PBEsol+D3(BJ) run on Mg2BrCl3 (C2/m), sheet, 2 layers finished: E_vac − E_CBM = 2.71 eV
DFT-LDA run on Al2CoCu (P4/mmm) (remark: doubtful: it includes the strain energy of another functional's geometry) finished: E_f = -0.44 eV atom⁻¹
HSE06@PBE run on ordered In0.5Al0.5N (Pmn2_1) finished: calculated bandgap energy = 2.16 eV [measured: In0.5Al0.5N (alloy, wurtzite, P63mc): optical gap = 2.56 eV (film, sputtered on sapphire, degenerate n-type 10^20-10^21 cm-3, Burstein-Moss shifted)]
DFT-LDA run on GeBi2Te4 (R3m) finished: directional harmonic mean hole mass ⟨1/mh*⟩⁻¹ = 0.188 mₑ